| Compound | Case | Theory | Remark | Result |
|---|---|---|---|---|
| diamond-cubic germanium | Si_Ge-H_i associate, at the measured lattice, charge -1, C3v symmetry, local vibrational mode: the 3rd highest of 3, 2-fold degenerate | DFT (r2SCAN) | the cell may be too small | mode kinetic energy fraction on the defect Si 0.80; kinetic energy fraction of the mode localised on the largest contributor of the 3 Ge neighbours at 2.38 Å from the defect Si 0.06; mode KE fraction on one Ge at 2.38 Å from defect Si (2nd highest of 3 values) 0.06; 3rd highest kinetic energy distribution (KED) fraction among the 3 germanium atoms 2.38 Å from the defect's silicon 0.06 |
| diamond cubic elemental silicon | In_Si-H_i associate, charge 0, C1 but nearly Cs symmetry, local vibrational mode: the 2nd highest of 2 | DFT (r2SCAN) | less sure, as it changed much in a smaller cell | mode kinetic energy fraction on the defect H 0.83; kinetic energy distribution (KED) fraction for one silicon atom 1.49 Å from the defect's hydrogen 0.12; displacement angle θ relative to ⟨110⟩ (defect H) 25 deg |